Crystal; Symmetry; Theory; Remark; Net moment [μB/atom]
Bi3Yb4; I-43d, cubic; r²SCAN+rVV10; the magnetic order is undecided; 0.12